Computed values

C₅H₆N₂O₅ (space group P1̄, #2), +1.2% biaxial strain in the (001) plane by r2SCAN+rVV10 (remark: doubtful) -> electron effective mass m* 5.96 m_e
Sc₂InO (space group R3̄m, #166) by DFT-PBEsol -> DOS near EF (about ±0.2 eV) 0.297 states/eV per atom, mean carrier speed at the Fermi energy 5.029 10⁵ m/s
ordered KTa₀.₅Nb₀.₅O₃ (space group Imm2, #44) by hybrid DFT (HSE06) (remark: doubtful) -> hole eff. mass (directional harmonic avg.) 1.421 m_e
Y₂Sn₃Si₂ (space group C2/m, #12) by PET-OMat-S (machine-learned potential) -> G_VRH 18.30 GPa, VRH Young's modulus 49.64 GPa, ν (Hill average) 0.356, longitudinal acoustic velocity (polycrystalline average) 3.713 km s⁻¹, transverse acoustic velocity vT in polycrystalline form 1.756 km s⁻¹, ΘD (elastic) 205.2 K
Y4SeTe5 (space group C2/m), -2.4% biaxial strain in the (010) plane by DFT (r2SCAN) -> volume per atom 32.9 Å^3/atom
U₂Ni₃Al (space group P6₃/mmc, #194) by OFR2 -> DOS near EF (about ±0.4 eV) 1.343 states/eV per atom, spin polarization ratio near the Fermi energy 11.53 %, largest atomic spin magnetic moment 1.124 μB
ordered FeIr₂Ga₀.₅Al₀.₅ (space group P4/mmm, #123) by r2SCAN+rVV10 -> longitudinal acoustic velocity (polycrystalline average) 5.035 km s⁻¹, transverse acoustic velocity vT in polycrystalline form 2.488 km s⁻¹, ΘD (elastic) 349.4 K
HfNbPtS₆ (space group P3m1, #156), -3% biaxial strain in the (0001) plane by HSE06+D3(BJ) -> calculated VBM–CBM gap 0.00 eV
SbSe2 (space group C2) by rMS-RPBEl (remark: doubtful) -> electron effective mass m* 0.27 m_e
MnFe₂Pt₂Pd (space group P4/mmm, #123) by DFT-PBEsol -> E_form -0.13 eV/atom
Zr₂Nb₂Si₃ (space group C2/m, #12) by DFT (LDA) -> calculated VBM–CBM gap 0.00 eV
Au₂CuSnTe₄ (space group I4̄2m, #121) by r2SCAN+SOC -> volume per atom 30.2 Å^3/atom
MgAg₅Al₄ (space group P4/mmm, #123), on the lattice of MgPd5Al4 by DFT-PBEsol -> DOS near EF (about ±0.2 eV) 0.238 states/eV per atom, elastic stiffness c11 164.3 GPa, elastic stiffness c12 174.7 GPa, elastic stiffness c13 179.5 GPa, elastic stiffness c33 156.0 GPa, elastic stiffness c44 85.27 GPa
NbPtS₂TeSe (space group P1, #1), P1 order with 60% unlike pairs by rev-vdW-DF2 -> E_form -0.61 eV/atom
Li₄Sr₄Bi₃Sb (space group I4mm, #107), -0.75% uniaxial strain along [100] by GLLB-SC -> hole eff. mass (directional harmonic avg.) 0.249 m_e
Ag6AsPO8 (space group R3), -4.5% biaxial strain in the (10-10) plane, other dimensions held by GW (G₀W₀@PBE) -> calculated min. direct gap 1.469 eV
Fe₅Ga₂Si (space group I4/mmm, #139), +1.5% biaxial strain in the (001) plane, other dimensions held by DFT-PBEsol -> calculated VBM–CBM gap 0.00 eV
TaNi₄ (space group I4/m, #87) by DFT-PBEsol -> E_form -0.27 eV/atom
In₅NP₂As₂ (space group R3m, #160) by DFT (r2SCAN) -> calculated VBM–CBM gap 0.00 eV
ordered Ba₀.₅Ca₀.₅SnO₃ (space group Amm2, #38) by mBJ -> electron effective mass m* 0.25 m_e
RhNi₂Cu₂Al₅ (space group P4mm, #99) by r2SCAN+SOC -> DOS near EF (about ±0.2 eV) 0.332 states/eV per atom
SiGe (space group P-6m2) by WC -> volume per atom 21.7 Å^3/atom
Al₂IrCrO₈ (space group Cmmm, #65) by DFT-PBEsol -> magnetic moment 0.21 μB per atom
C₁₀H₆Br₂CuI₄N₂ (space group P1̄, #2) by r2SCAN+D3(BJ) -> E_form -0.06 eV/atom
CoPt₂Ni₉ (space group P4/mmm, #123) by EAM (force field) (remark: without LO-TO splitting) -> ω_max(Γ) 305 cm^-1
barium ruthenium trioxide (BaRuO₃) (space group P6₃mc, #186), +3% biaxial strain in the (10-10) plane, other dimensions held by PBEsol+DMFT -> largest paramagnetic-state d-shell local moment at long times 0.804 μB, maximum instantaneous local moment of a d shell 1.706 μB, quasiparticle mass enhancement 1.887
α-krypton(II) fluoride, at 4 GPa by HSE06+D3 -> lowest Γ-point phonon frequency excluding acoustic modes (imaginary reported as negative) 180.0 cm^-1
C₈H₆Te₂ (space group P2₁/c, #14) by HSE06+D3(BJ) -> K0 11 GPa
Ba₃Sc₄O₉ (space group R3̄, #148), -1% biaxial strain in the (0001) plane by DFT-PBEsol -> volume per atom 14.0 Å^3/atom
BaAl₄Se₇ (space group C2/c, #15) by hybrid DFT (HSE06) -> calculated VBM–CBM gap 2.74 eV
KIrSe₂ (space group R3̄m, #166) by hybrid DFT (HSE06) -> calculated VBM–CBM gap 1.93 eV
Pt₂Co₅Ni₃ (space group P3m1, #156), at 20 GPa by DFT-PBEsol -> unit-cell parameter a 2.520 angstrom, unit-cell edge length c 19.71 angstrom, theoretical density 13.19 g/cc, average nearest-neighbour interatomic distance 2.392 angstrom, shortest Pt–neighbor distance in the first coordination shell 2.520 angstrom, d_max from Pt to its first coordination shell 2.592 angstrom